formula; space group; functional; total magnetic moment allowing for noncollinear order [μB per formula unit]
MnOs; P-6m2; r²SCAN, by a search for non-collinear orders; 0.00